Calculated properties

Formula; Symmetry; Case; Functional; Remark; Result
elementary step Si2H6* → SiH3SiH2* + H* on RuSi(110) (CsCl structure, Ru/Si termination) precovered with 14.4 Si nm⁻²; -; in-plane cell area 0.97 nm²; harmonic transition-state theory on RPBE//rev-vdW-DF2; the reactant is unbound in this method, so this means little; "log10 k_f(200 °C) in s⁻¹ 3.7; log10 k_f(300 °C) in s⁻¹ 5.1; log10 k_f(400 °C) in s⁻¹ 6.1"
Ir(111), with a quarter layer of O in fcc hollows (2×2); -; "surface Ir atom (bonded to 9 Ir, and to Cl of the adsorbate; 1.3 Å below the adsorbate-free surface's top heavy atom; one of 3 alike) beside reacted MoOCl4 (split into Cl3MoO (on Ir and O) and Cl (on Ir)), coverage 0.98 per nm²"; r2SCAN ΔSCF on r2SCAN+rVV10 geometries; "its lab check passed, but had no case like this; other products may be lower"; "BE(Ir 4f7/2) relative to the Fermi edge with single-line experimental calibration 60.55 eV; Ir 4f7/2 core-level shift with respect to the substrate line -0.26 eV; Ir 4f7/2 initial-state shift vs. the substrate line -0.25 eV; ΔBE_final(Ir 4f7/2) vs. substrate peak -0.01 eV"
lone Bi ad-atom on Al(110); -; -; transition-state theory on r2SCAN+rVV10; this method missed its lab check on barriers; "per-path rate constant for hopping in the direction with the second-lowest barrier at 25 °C 0.87 s⁻¹; per-path rate constant for hopping in the direction with the second-lowest barrier at 100 °C 220 s⁻¹; per-path rate constant for hopping in the direction with the second-lowest barrier at 250 °C 120000 s⁻¹; per-path rate constant for hopping in the direction with the second-lowest barrier at 400 °C 4e+06 s⁻¹"
wurtzite GaN; P63mc; Be on Ga's site next to P on N's site, charge 0, Cs symmetry, local vibrational mode: the 4th highest of 6, in a phonon gap; r2SCAN; -; angle of the mode eigenvector to the crystallographic c axis at the defect's beryllium atom 60 °